Compound, System, Functional, Remark, Result
α-Al₂O₃, "pair made of a chlorine substitutional on oxygen and an oxygen-site vacancy (Cl_{O}–V_{O}), charge 0, spin 1/2, about C1 symmetry, nucleus: Cl with 4 Al at 2.17 to 2.33 Å, part of the defect, 2.27 Å from the atom with the most spin", PBEsol on HSE06 geometries, the isotropic part lacks core polarization; in a test radical the isotropic part was over 25% off the all-electron value, a_iso(³⁵Cl) 16.8 MHz; anisotropic HFCC b for ³⁵Cl (A∥ = a_iso + 2b) 0.91 MHz
amorphous SiO₂ with a surface OH density of 4.1 nm⁻², "band of the symmetric C-H stretch of CH2 bonded to two C (mixed with the symmetric C-H stretch of CH2 bonded to C and Si; one mode per cell) at the reacting site after the step O-H* + Si(nPr)Cl3 → O-Si(nPr)Cl2* + HCl, 1.5 nm² cell", rev-vdW-DF2, "such values missed their lab check in r2SCAN+rVV10; one small patch, and a learned potential made the glass; the product may have lower forms", harmonic wavenumber 2933 cm^-1